Calculated properties

| Formula | Space group | Method | Result |
|---|---|---|---|
| SrNi4B4 | P42/n | r²SCAN | plasma frequency 3.60 eV; rms Fermi velocity 3.72 ×10⁵ m/s; resistivity times mean free path 14.8 ×10⁻¹⁶ Ω m²; lowest plasma frequency 3.23 eV; highest plasma frequency 4.24 eV; resistivity times mean free path along best axis 11.8 ×10⁻¹⁶ Ω m² |
| ZnAgY | P6_3/mmc | r²SCAN | plasma frequency 5.15 eV; rms Fermi velocity 5.17 ×10⁵ m/s; resistivity times mean free path 10.6 ×10⁻¹⁶ Ω m²; lowest plasma frequency 5.09 eV; highest plasma frequency 5.19 eV; resistivity times mean free path along best axis 10.1 ×10⁻¹⁶ Ω m² |
| MnSrN3 | Cmcm | r²SCAN | plasma frequency 2.16 eV; rms Fermi velocity 3.04 ×10⁵ m/s; resistivity times mean free path 33.7 ×10⁻¹⁶ Ω m²; lowest plasma frequency 0.76 eV; highest plasma frequency 2.99 eV; resistivity times mean free path along best axis 18.2 ×10⁻¹⁶ Ω m² |
| SnZnCu2Te3Se | Cm | r2SCAN+rVV10 | plasma frequency 0.39 eV; rms Fermi velocity 2.77 ×10⁵ m/s; resistivity times mean free path 980 ×10⁻¹⁶ Ω m²; lowest plasma frequency 0.35 eV; highest plasma frequency 0.47 eV; resistivity times mean free path along best axis 685 ×10⁻¹⁶ Ω m² |
| YFe2Ga2B | P4/mmm | r²SCAN | plasma frequency 2.14 eV; rms Fermi velocity 2.50 ×10⁵ m/s; resistivity times mean free path 30.5 ×10⁻¹⁶ Ω m²; lowest plasma frequency 1.86 eV; highest plasma frequency 2.26 eV; resistivity times mean free path along best axis 27.4 ×10⁻¹⁶ Ω m² |
| In4Ag2Sc3 | C2/m | r²SCAN | plasma frequency 3.49 eV; rms Fermi velocity 4.45 ×10⁵ m/s; resistivity times mean free path 19.3 ×10⁻¹⁶ Ω m²; lowest plasma frequency 3.23 eV; highest plasma frequency 3.87 eV; resistivity times mean free path along best axis 17.2 ×10⁻¹⁶ Ω m² |
| MnHf5Sb2 | I4/mcm | r²SCAN | plasma frequency 2.96 eV; rms Fermi velocity 3.05 ×10⁵ m/s; resistivity times mean free path 19.3 ×10⁻¹⁶ Ω m²; lowest plasma frequency 2.25 eV; highest plasma frequency 4.02 eV; resistivity times mean free path along best axis 11.6 ×10⁻¹⁶ Ω m² |
| HfSrTe3 | Pnma | r2SCAN+rVV10 | plasma frequency 0.38 eV; rms Fermi velocity 2.37 ×10⁵ m/s; resistivity times mean free path 896 ×10⁻¹⁶ Ω m²; lowest plasma frequency 0.20 eV; highest plasma frequency 0.49 eV; resistivity times mean free path along best axis 571 ×10⁻¹⁶ Ω m² |
| ScNiRhGa | F-43m | r²SCAN | plasma frequency 4.92 eV; rms Fermi velocity 4.53 ×10⁵ m/s; resistivity times mean free path 10.3 ×10⁻¹⁶ Ω m²; spin polarisation of current 43 % |
| Y6ZnSe5 | C2/m | r²SCAN | plasma frequency 3.34 eV; rms Fermi velocity 5.76 ×10⁵ m/s; resistivity times mean free path 25.9 ×10⁻¹⁶ Ω m²; lowest plasma frequency 3.13 eV; highest plasma frequency 3.47 eV; resistivity times mean free path along best axis 23.7 ×10⁻¹⁶ Ω m² |
| Ca3Ba2Si4 | C2/m | r²SCAN | plasma frequency 1.22 eV; rms Fermi velocity 2.39 ×10⁵ m/s; resistivity times mean free path 83.3 ×10⁻¹⁶ Ω m²; lowest plasma frequency 0.64 eV; highest plasma frequency 1.80 eV; resistivity times mean free path along best axis 39.1 ×10⁻¹⁶ Ω m² |
| Ba3Mg4Ge4 | Immm | r²SCAN | plasma frequency 0.69 eV; rms Fermi velocity 2.66 ×10⁵ m/s; resistivity times mean free path 314 ×10⁻¹⁶ Ω m²; lowest plasma frequency 0.36 eV; highest plasma frequency 0.98 eV; resistivity times mean free path along best axis 170 ×10⁻¹⁶ Ω m² |